1. SrRhAs$_{2}$ [Cmcm]: DFT-r2SCAN elastic shear modulus 29.0 GPa, Young's modulus 78.0 GPa, Poisson's ratio ν 0.35, crystallographic density D$_{x}$ 6.63 g/cm^3, inverse volume compressibility 84.2 GPa, universal anisotropy index A^U 0.59